Compound; Space group; Functional; ε′(633 nm); Imaginary part of the dielectric constant at a wavelength of 633 nm
Ca4Pt; Pm-3m; DFT (r2SCAN); -8.4; 6.1
Ba4RhCu2Zn; P-6m2; r2SCAN+rVV10; -5.2; 11
Mg8In2Bi; C2/m; DFT (r2SCAN); -27; 22
Sr2AgAu4Si3; P-4m2; DFT (r2SCAN); -3.6; 17
CrMnCoSi; F-43m; DFT (r2SCAN); 18; 13
CaRh2IrGa4; R-3m; DFT (r2SCAN); 3.1; 20
Ca3Mg4; P63/m; DFT (r2SCAN); -13; 6.2
Ta2V3Co; R-3m; DFT (r2SCAN); 0.58; 38
Zr4Ni2H9; P-1; DFT (r2SCAN); 2.1; 17
CaPd3Bi; Imma; DFT (r2SCAN); -6.1; 17
Mg2Ag3Au2; C2/m; DFT (r2SCAN); -20; 7.7
Mg3Rh4Sn; R-3m; DFT (r2SCAN); -3.8; 16
Ta3AlB4; Pmmm; DFT (r2SCAN); 12; 23
3R-Ta2CS2; -; r2SCAN+rVV10; 6.3; 2.6
LaPd5Sn; P4/mmm; DFT (r2SCAN); 3.0; 23
Ba2Pd3ZnGe4; P-4m2; DFT (r2SCAN); -6.3; 12
SrZn2SnGe; I4mm; DFT (r2SCAN); 5.5; 25
Mg5RhAg; P4/mmm; DFT (r2SCAN); -12; 11
CuAu8Ga2; C2/m; DFT (r2SCAN); -11; 15
Ir3Zn; I4/mmm; DFT (r2SCAN); -4.9; 37
YZr2Cu; Immm; DFT (r2SCAN); -1.7; 19
LaIrP; P213; DFT (r2SCAN); 8.0; 24
Pt2Cu2Ge; R-3m; DFT (r2SCAN); -7.3; 16
Sc3TiAs4; Cmmm; DFT (r2SCAN); 9.1; 13
Sr2Au15Sb2; R-3m; DFT (r2SCAN); -9.1; 15
Sr3SnN; Pm-3m; r2SCAN+rVV10; 4.3; 1.3
Nb12IrGa3; Pmmm; DFT (r2SCAN); -5.9; 33
CaCuSn; P-6m2; DFT (r2SCAN); 8.9; 25
ScTiCo; P4/nmm; DFT (r2SCAN); 1.3; 18
Ag2Au3Zn4; C2/m; DFT (r2SCAN); -15; 4.2
V2Ir2Pd; P4/mbm; DFT (r2SCAN); 8.6; 34
CaHgSi; Cmcm; DFT (r2SCAN); 4.8; 16